Zr at the Σ27 (115)[1-10] symmetric tilt grain boundary in fcc Cu, substituting for Cu 1.4 Å from the boundary plane, one solute atom per 1.00 nm²
functional: r²SCAN
remark: this method missed its lab check
segregation energy from a substitutional site in bulk Cu (negative if bound): -0.29 eV